Simulation summary

| crystal | symmetry | case | method | remark | result |
|---|---|---|---|---|---|
| ScZn₂Ga | #123 | In_Ga, 1 in every 8 substituted | LDA | - | density of states within about 0.4 eV of the Fermi level 0.560 states/eV per atom |
| CrAl₂ | #141 | - | LDA | - | magnetic moment 0.8 μB per atom |
| hexagonal YH₃O₃ | - | (0001) surface plane, 3.5 Å thin film | SCAN | doubtful: it includes the strain energy of another functional's geometry | surface energy 0.4 J/m² |
| MgLaSn | I4/mmm | - | PET-OMat-S (machine-learned potential) | - | bulk modulus 50 GPa |
| Sc₆Te₂Se | #12 | (010) surface plane, 3.8 Å thin film | r²SCAN | - | work function 2.9 eV |
| Fe₂CoPt₂Ni | #99 | (110) surface plane, 5.6 Å thin film | mTASK | - | work function 4.4 eV |
| NbWS₄ | #8 | two-dimensional crystal, layer number N = 1 | r2SCAN+D3(BJ) | - | density of states within about 0.2 eV of the Fermi level 0.404 states/eV per atom |
| In2SnSe | I-42d | (110) surface, 6.7 Å film | LDA | - | ionization energy 4.6 eV |
| ordered Ta₀.₈Nb₀.₂ | #87 | V_Nb[0], calculated in a cell of 25 atoms | TM | - | density of states within about 0.4 eV of the Fermi level 1.277 states/eV per atom |
| beta-MoSi₂ | #180 | O_Si, 1 in every 18 substituted | r²SCAN | - | substitution energy 1.2 eV |
| Pb₂Cd₂Sn₄TeS₇ | #8 | - | HSE | doubtful: it includes the strain energy of another functional's geometry | energy of mixing from PbCdSn2Te4 and PbCdSn2S4 in the Imma structure 3.295 meV/atom |
| MoRu₄Co | #187 | (112̄0) surface plane, 8.1 Å thin film | HSE | - | calculated band gap 0.0 eV |